Simulation summary

non-crystalline In-Zn oxide of metal composition In:Zn = 1:3, Zn atom (bonded to 4 O; 3.91 Å from the defect) at an O vacancy holding one H (charge -1; as H on metal; the missing O was bonded to 1 In and 3 Zn; nearest metals In at 1.7 Å, Zn at 1.9 Å, Zn at 2.0 Å, Zn at 2.2 Å and Zn at 3.1 Å) by r2SCAN meta-GGA (remark: such values missed their lab check; a learned potential made the glass; it may ionize in a larger cell; metals trap two of the electrons, and in HSE06 such forms are almost never as stable as charge +1) → C_Q(⁶⁷Zn) 12.9 MHz, asymmetry parameter of the nuclear quadrupole interaction 0.47
non-crystalline Ga-Zn oxide of metal composition Ga:Zn = 1:5, Zn atom (bonded to 3 O; to 4 O without the defect; 2.74 Å from the defect) at an O vacancy holding one H (charge +1; as H on metal; the missing O was bonded to 1 Ga and 3 Zn; nearest metals Ga at 1.8 Å, Zn at 2.0 Å, Zn at 2.5 Å, Zn at 2.7 Å and Ga at 3.2 Å) by LAK on r2SCAN geometries (remark: such values missed their lab check; a learned potential made the glass) → C_Q(⁶⁷Zn) 44.8 MHz
amorphous 4:1:1 indium-gallium-zinc oxide, Zn atom (bonded to 4 O; 3.82 Å from the defect) at an O vacancy holding two H (charge +2; as one H on metal and a hydroxyl; the missing O was bonded to 3 In and 1 Zn; nearest metals In at 2.1 Å, In at 2.3 Å, Zn at 2.3 Å, In at 2.6 Å and Ga at 3.3 Å) by r2SCAN meta-GGA (remark: such values missed their lab check; a learned potential made the glass) → C_Q(⁶⁷Zn) -28.7 MHz, asymmetry parameter of the nuclear quadrupole interaction 0.69
amorphous In-Zn oxide (In:Zn = 1:1), Zn atom (bonded to 4 O; 2.49 Å from the defect) at interstitial H (charge +1; as a hydroxyl; nearest metals Zn at 2.5 Å, Zn at 2.5 Å, Zn at 2.5 Å, In at 2.7 Å and In at 2.8 Å) by HSE06 on r2SCAN geometries (remark: such values missed their lab check; a learned potential made the glass; includes a lasting rearrangement of the glass) → C_Q(⁶⁷Zn) 13.7 MHz